Simulation summary

tetragonal W3Nb in P4/mmm, tetragonal
functional: r²SCAN
ρ_calc: 16.34 g cm⁻³
mean nearest-neighbour distance: 2.770 Å
length of lattice vector a: 4.527 Å
lattice parameter c: 3.195 Å
min. NN distance for W: 2.770 Å

orthorhombic AlZn2AgSr in Imm2, orthorhombic
functional: HISS
near-Fermi-level density of states (DOS, window half-width ≈ 0.2 eV): 0.416 states/eV per atom